Within r2SCAN+D3(BJ), C2 Ca1 F6 O6 S2 (space group R-3) (+2.4% isotropic strain within the (0001) plane) is found to have a calculated energy band gap of 7.36 eV.
Ir6 Ta1 Ti1 (space group P-6m2) was studied in DFT-PBEsol, where its formation energy equals -0.66 eV atom⁻¹.